According to HSE06 hybrid DFT, the aluminum-fluorine pair (Al_Ga–Fᵢ) in IGZO (InGaZnO₄) (P2/m) (cation-ordered structure, lowest-energy configuration for each charge state) (remark: the supercell may bias an open shell's anisotropy; not checked against measurements) has a ΔE^f (q = 0, hydrostatic, ΔV/V0 = -1.5%) of 109 meV, a ΔE^f (q = 0, hydrostatic, ΔV/V0 = +1.5%) of -113 meV, a strain-induced shift in formation energy under -2% in-plane biaxial strain on (001), charge state q = 0 of 391 meV, a strain-induced shift in formation energy under +2% in-plane biaxial strain on (001), charge state q = 0 of -371 meV, a formation energy relative to the unstrained crystal at -1% strain under [100] uniaxial stress, defect charge 0 of 57 meV and a formation energy relative to the unstrained crystal at +1% strain under [100] uniaxial stress, defect charge 0 of -54 meV. According to HSE06 hybrid DFT, arsenic substituting for silicon (AsSi) in beta-silicon nitride (lowest formation energy configuration for each q) (remark: not checked against measurements) has a hydrostatic strain-induced shift in formation energy for charge state q = -1 at ΔV/V = -1.5%, with EF at the valence band maximum of 116 meV, a hydrostatic strain-induced shift in formation energy for charge state q = -1 at ΔV/V = +1.5%, with EF at the valence band maximum of -128 meV, a ΔE_form (-2% biaxial strain, (001) plane, q = -1, EF at VBM) of 412 meV, a ΔE_form (+2% biaxial strain, (001) plane, q = -1, EF at VBM) of -514 meV, a change in defect formation energy at -1% strain under uniaxial stress along [100] for charge state -1, most favorable orientation, Fermi level at the VBM of -21 meV and a change in defect formation energy at +1% strain under uniaxial stress along [100] for charge state -1, most favorable orientation, Fermi level at the VBM of -142 meV. According to HSE06 hybrid DFT, a boron self-interstitial (Bᵢ) in zinc-blende boron nitride (lowest formation energy configuration for each q) (remark: not checked against measurements) has a hydrostatic strain-induced shift in formation energy for charge state q = +3 at ΔV/V = -1.5%, with EF at the valence band maximum of 310 meV, a hydrostatic strain-induced shift in formation energy for charge state q = +3 at ΔV/V = +1.5%, with EF at the valence band maximum of -305 meV, a strain-induced change in formation energy of the defect in charge state +3 with the Fermi level at the valence band maximum, most favourable orientation, (001) biaxial strain of -2% of 962 meV, a strain-induced change in formation energy of the defect in charge state +3 with the Fermi level at the valence band maximum, most favourable orientation, (001) biaxial strain of +2% of -86 meV, a change in defect formation energy at -1% strain under uniaxial stress along [110] for charge state +3, most favorable orientation, Fermi level at the VBM of 318 meV and a change in defect formation energy at +1% strain under uniaxial stress along [110] for charge state +3, most favorable orientation, Fermi level at the VBM of -23 meV. At the HSE06 hybrid DFT level, silicon substituting for arsenic (SiAs) in gallium arsenide (GaAs) (lowest formation energy configuration for each q) shows a hydrostatic strain-induced shift in formation energy for charge state q = -1 at ΔV/V = -1.5%, with EF at the valence band maximum of -5 meV, a hydrostatic strain-induced shift in formation energy for charge state q = -1 at ΔV/V = +1.5%, with EF at the valence band maximum of 3 meV, a ΔE_form (-2% biaxial strain, (001) plane, q = -1, EF at VBM) of -90 meV, a ΔE_form (+2% biaxial strain, (001) plane, q = -1, EF at VBM) of -134 meV, a strain-induced shift in formation energy for charge state q = -1 with EF at the valence band maximum, uniaxial stress along [110], ε = -1% of -61 meV and a strain-induced shift in formation energy for charge state q = -1 with EF at the valence band maximum, uniaxial stress along [110], ε = +1% of -33 meV.